Calculated properties

CdRh3 (P63/mmc); r2SCAN (remark: doubtful); D(E) averaged from about 0.2 eV below to about 0.2 eV above EF: 1.175 states/eV per atom
Ru3Ta (P63/mmc); HSE06; D(E) averaged from about 0.2 eV below to about 0.2 eV above EF: 0.760 states/eV per atom
In2AuNi (P4/mmm), at 10 GPa; HSE06 (remark: doubtful: it relaxed to a cell whose proportions differ from the given one's by over 8%); D(E) averaged from about 0.2 eV below to about 0.2 eV above EF: 0.184 states/eV per atom; mean Fermi speed: 13.03 10⁵ m/s
Al2CsKSi2 (P4mm); mBEEF; D(E) averaged from about 0.2 eV below to about 0.2 eV above EF: 0.117 states/eV per atom
Cu4NbMg (F-43m); r2SCAN; D(E) averaged from about 0.2 eV below to about 0.2 eV above EF: 0.735 states/eV per atom
NbZrHfN2 (R3m); r2SCAN; D(E) averaged from about 0.2 eV below to about 0.2 eV above EF: 0.350 states/eV per atom; Drude plasma energy ħω_p averaged over directions: 4.940 eV; ab-plane unscreened plasma frequency: 4.047 eV; c-axis unscreened plasma energy: 6.362 eV; bulk resistivity × MFP, directional mean: 12.91 10⁻¹⁶ Ω m²; ab-plane ρ × λ: 18.32 10⁻¹⁶ Ω m²
Ni4CaSiP2 (P4/mmm); AM05; D(E) averaged from about 0.2 eV below to about 0.2 eV above EF: 0.576 states/eV per atom
rock-salt ZrC (Fm-3m), +3% biaxial strain in the (110) plane; LDA+SOC; D(E) averaged from about 0.2 eV below to about 0.2 eV above EF: 0.157 states/eV per atom; mean Fermi speed: 5.344 10⁵ m/s
AuNi2 (Fd-3m); r2SCAN+rVV10; D(E) averaged from about 0.2 eV below to about 0.2 eV above EF: 0.886 states/eV per atom
Rh3Sn (I4/mmm), -3% biaxial strain in the (100) plane; rMS-RPBEl; D(E) averaged from about 0.2 eV below to about 0.2 eV above EF: 1.257 states/eV per atom; mean Fermi speed: 2.129 10⁵ m/s
AlCuIr2 (Fm-3m); PBEsol; D(E) averaged from about 0.2 eV below to about 0.2 eV above EF: 0.954 states/eV per atom; mean Fermi speed: 3.819 10⁵ m/s; G_Hill: 109.5 GPa; Hill Young's modulus EH: 287.2 GPa; ν (Hill average): 0.312; longitudinal wave velocity of the polycrystalline aggregate: 5.153 km s⁻¹
ScHfZnGa (P4mm); r2SCAN; D(E) averaged from about 0.2 eV below to about 0.2 eV above EF: 0.337 states/eV per atom; mean Fermi speed: 2.969 10⁵ m/s; Drude plasma energy ħω_p averaged over directions: 2.243 eV; c-axis unscreened plasma energy: 2.069 eV; bulk resistivity × MFP, directional mean: 43.78 10⁻¹⁶ Ω m²; ab-plane ρ × λ: 46.35 10⁻¹⁶ Ω m²
Ti2ZrSe6 (R-3), +1.5% biaxial strain in the (0001) plane; GFN1-xTB (tight binding) (remark: doubtful: it relaxed to a cell whose proportions differ from the given one's by over 8%); D(E) averaged from about 0.2 eV below to about 0.2 eV above EF: 1.812 states/eV per atom; strain energy: 3.334 meV atom⁻¹; mean biaxial stress (tension positive): 1.395 GPa
InZnF6 (R-3), +5.4% shear strain between [0001] and [1-100]; r2SCAN+D3(BJ); D(E) averaged from about 0.2 eV below to about 0.2 eV above EF: 0.934 states/eV per atom; strain energy: 4.851 meV atom⁻¹; shear stress τ: 2.188 GPa
Mg2Zn3Al (R-3m), +1.6% biaxial strain in the (0001) plane; N12; D(E) averaged from about 0.2 eV below to about 0.2 eV above EF: 0.335 states/eV per atom; strain energy: 3.140 meV atom⁻¹; mean biaxial stress (tension positive): 2.011 GPa
Hf3SiC (Cmcm); r2SCAN; D(E) averaged from about 0.2 eV below to about 0.2 eV above EF: 0.470 states/eV per atom